{"compound": "LaAg4In2", "space_group": "I4/mmm", "method": "DFT-r2SCAN", "volume [Å³/atom]": 21.4}
{"compound": "Bi₂S₂Se", "space_group": "#71", "method": "DFT-PBEsol", "transverse speed of sound in a polycrystal [km/s]": 1.434, "elastic Debye temperature [K]": 155.5}